Calculated properties

Task: estimate the r2SCAN+rVV10 result for H/Al(111) with 7.3 H atoms nm⁻² adsorbed on the originally clean surface (simulation cell with a 0.83 nm² cross-section parallel to the surface) (remark: a rebuilt layer, which a real surface needn't reach; from a provisional projection).
Answer: ICOHP_avg,before of retained Al–Al back bonds for surface Al that ends up bonded to 1 added H -1.95 eV and post-modification mean ICOHP of surviving Al-Al back bonds at surface Al bonded to 1 added H -1.89 eV